Simulation summary

When the (112̄0) surface of copper gallium ditelluride (CuGaTe₂) [R3̄m] (8.1 Å film) is calculated with DFT (PBE), the avg. NN distance rNN is 2.670 Å, the distance between the top and bottom atomic planes of the slab is 6.219 Å and the shortest interatomic contact is 2.618 Å.
We ran DFT-LDA on the (1 0 0) surface of titanium iridium oxide TiIrO₄ [Cmmm] (6.4 Å film) and found that its electronic density of states near the Fermi level (within about 0.2 eV) is 0.483 states/eV per atom.
We ran DFT (r2SCAN) on the (001) surface of TiGeSi [C2/c] (4.3 Å film) (remark: doubtful: it includes the strain energy of another functional's geometry) and found that its specific surface energy is 1.63 J/m2.
We ran hybrid DFT (HSE06) on a CuPt-ordered InP₀.₅As₀.₅(112̄0) slab (4.2 Å film) and found that its electron affinity (EA) is 3.32 eV.
We ran DFT (PBEsol) on the (11-20) surface of GaAl2AsSb2 [P3m1] (6.4 Å film) (remark: doubtful: it includes the strain energy of another functional's geometry) and found that its specific surface energy is 0.67 J/m2.
We ran PET-OMAD-S+D3(BJ) (machine-learned potential) on Bi₂Sb₂STe₅ [Pm] and found that its enthalpy of formation is -0.20 eV atom⁻¹.
We ran DFT-LDA on the (1 1 0) surface of disodium sulfide (Na₂S) [Fm3̄m] (6.8 Å film) and found that its electron affinity (EA) is 2.74 eV.
When ordered Hf₀.₅Ti₀.₅Si₂ [Amm2] is calculated with DFT (r2SCAN), the electronic density of states near the Fermi level (within about 0.4 eV) is 0.243 states/eV per atom.